Calculated properties

Calculations on Cu incorporated on the Ir sublattice in Ir-Rh compound IrRh (#166) (1 in 16) with r2SCAN+rVV10 yield an electronic DOS in a window of about ±0.4 eV centered on the Fermi energy of 1.072 states/eV per atom.
Calculations on a neutral Ge-site vacancy in SrMg2PtGe (strontium magnesium platinum germanide) (#107) (25-atom cell) with r2SCAN-L yield an electronic DOS in a window of about ±0.4 eV centered on the Fermi energy of 0.409 states/eV per atom.
With HSE03, we obtain for a neutral Sc-site vacancy in La-Sc-Ni-Ga compound LaScNi2Ga2 (#164) (24-atom cell) an electronic DOS in a window of about ±0.4 eV centered on the Fermi energy of 0.674 states/eV per atom.
With DFT (PBEsol), we obtain for Sn incorporated on the As sublattice (next to 1 As and 3 Re) in Re3As7 (rhenium arsenide) (#229) (1 in 28) an electronic DOS in a window of about ±0.4 eV centered on the Fermi energy of 0.415 states/eV per atom.
Calculations on neutral interstitial H in Rh-Pd compound RhPd8 (#139) (27-atom cell) with HSEsol yield an electronic DOS in a window of about ±0.4 eV centered on the Fermi energy of 1.211 states/eV per atom.
Calculations on the Ba-Pd-Au-Zn compound Ba2PdAu3Zn4 (#115) with r2SCAN meta-GGA yield an electronic DOS in a window of about ±0.4 eV centered on the Fermi energy of 0.442 states/eV per atom.
Calculations on Mg2Al3B10 (magnesium aluminum boride) (#191) with DFT (PBEsol) yield an electronic DOS in a window of about ±0.4 eV centered on the Fermi energy of 0.103 states/eV per atom, a Voigt–Reuss–Hill shear modulus of 120.2 GPa, a Young's modulus (Voigt–Reuss–Hill average) of 294.8 GPa, a second-order elastic constant C11 of 559.4 GPa, a second-order elastic constant C12 of 88.21 GPa and a second-order elastic constant C13 of -12.13 GPa.
With DFT (PBEsol), we obtain for Nb3MoCoNiCu2 (#25) an electronic DOS in a window of about ±0.4 eV centered on the Fermi energy of 0.978 states/eV per atom, a spin polarization near the Fermi level of -0.69 %, a maximum spin magnetic moment on a single atom of 0.206 Bohr magnetons and a ΔE_mix vs. P4mm Nb3MoCo2Cu2 and P4mm Nb3MoNi2Cu2 of 0.341 meV/atom.
With r2SCAN+rVV10, we obtain for the Zr-Co-Ga compound Zr3Co2Ga4 (#174) an electronic DOS in a window of about ±0.4 eV centered on the Fermi energy of 0.503 states/eV per atom.
With r2SCAN meta-GGA, we obtain for PtAgCuAl3 (Pmm2) an electronic DOS in a window of about ±0.4 eV centered on the Fermi energy of 0.382 states/eV per atom.
With r2SCAN meta-GGA, we obtain for Cu2ZnAsS4 (#121) an electronic DOS in a window of about ±0.4 eV centered on the Fermi energy of 0.309 states/eV per atom.
Calculations on a neutral Ir antisite on the Zr site in Zr-Ta-Ir compound ZrTaIr2 (#123) (32-atom cell) with r2SCAN meta-GGA yield an electronic DOS in a window of about ±0.4 eV centered on the Fermi energy of 0.712 states/eV per atom.